Calculated properties

PET-OMat-S (machine-learned potential) gives ceria (CeO2) [Fm-3m] (under +1.5% shear between [110] and [001]) an energy relative to the unstrained cell of 0.491 meV/atom and a shear stress of 0.754 GPa.